First-principles data

compound, symmetry, system, theory, remark, N_unpaired (q = 0), N_unpaired (q = -1)
Ga2ZnS4, "P-42m, no. 111", Zn_Ga defect, r²SCAN with HSE06 band edges, further charges may be stable, 1, 0.00